Y2Pt4InGa [P-3m1] was studied in r²SCAN, where its density of states within about 0.2 eV of the Fermi energy equals 0.496 states/eV per atom.
Within r2SCAN+D3(BJ), CaPd2PAs [I4mm] is found to have a density of states within about 0.2 eV of the Fermi energy of 0.359 states/eV per atom.
Within PBEsol, the (11-20) surface plane of CoRhF6 [R-3] (9.9 Å film) is found to have a density of states within about 0.2 eV of the Fermi energy of 0.590 states/eV per atom, a spin polarization near the Fermi level of -93.87 % and a largest local spin magnetic moment μ_spin of 2.759 μB.
Within r²SCAN, the (101) surface of AuAgIn4 [P4/mmm] (15.1 Å film) is found to have a density of states within about 0.2 eV of the Fermi energy of 0.412 states/eV per atom.
Within r²SCAN, the (11-20) surface plane of LaYBiTe [R3m] (4.5 Å film) is found to have a density of states within about 0.2 eV of the Fermi energy of 0.715 states/eV per atom.
The (001) surface plane of YZr4N4 [I4/m] (4.5 Å film) was studied in HISS, where its density of states within about 0.2 eV of the Fermi energy equals 0.328 states/eV per atom.
The (110) surface plane of TaPd2Cu [P4/mmm] (8.0 Å film) was studied in rMS-RPBEl (remark: doubtful), where its density of states within about 0.2 eV of the Fermi energy equals 0.735 states/eV per atom.
The (10-10) surface plane of Rh2Al3 [P-3m1] (10.8 Å film) was studied in r²SCAN (remark: doubtful), where its density of states within about 0.2 eV of the Fermi energy equals 0.448 states/eV per atom.
The (11-20) surface plane of Zr3N2 [R3m] (6.4 Å film) was studied in HISS, where its density of states within about 0.2 eV of the Fermi energy equals 0.598 states/eV per atom.
The (110) surface of Co3Cu [P4/mmm] (8.7 Å film) was studied in r²SCAN, where its density of states within about 0.2 eV of the Fermi energy equals 0.741 states/eV per atom, its spin polarization near the Fermi level equals -59.53 % and its largest local spin magnetic moment μ_spin equals 1.998 μB.
LaPt3Sb [I4mm] was studied in mBEEF, where its density of states within about 0.2 eV of the Fermi energy equals 0.486 states/eV per atom.
The (110) surface plane of Ti4IrCo [P4/mmm] (8.5 Å film) was studied in PBEsol, where its density of states within about 0.2 eV of the Fermi energy equals 1.160 states/eV per atom and its largest local spin magnetic moment μ_spin equals 0.000 μB.
Within r²SCAN, PtNi2 [C2/m] is found to have a density of states within about 0.2 eV of the Fermi energy of 1.169 states/eV per atom, a spin polarization near the Fermi level of -73.15 % and a largest local spin magnetic moment μ_spin of 0.899 μB.
The (100) surface plane of Zr2In [C2/m] (11.5 Å film) was studied in r²SCAN, where its density of states within about 0.2 eV of the Fermi energy equals 0.828 states/eV per atom.
Within vdW-DF-C09, the (100) surface plane of HfNb2Si2 [P4/mbm] (10.2 Å film) is found to have a density of states within about 0.2 eV of the Fermi energy of 0.790 states/eV per atom.
The (0001) surface plane of Au3Cu [P63/mmc] (11.7 Å film) was studied in r²SCAN (remark: doubtful), where its density of states within about 0.2 eV of the Fermi energy equals 0.303 states/eV per atom.